DFT results

crystal	symmetry	theory	calculated energy gap [eV]
ZnSO3·5H2O	P1	hybrid DFT (HSE06)	6.10